With HSE06 on r2SCAN geometries, we obtain for an O atom (bonded to 1 In, 1 Ga and 1 Zn at 1.85 to 2.06 Å) in reduced-density amorphous InGaZnO4 (ρ = 4.75 g cm⁻³) (defect-free, quenched sample 2) (remark: such values missed their lab check; a learned potential made the glass) a ¹⁷O QCC (C_Q) of 4.52 MHz.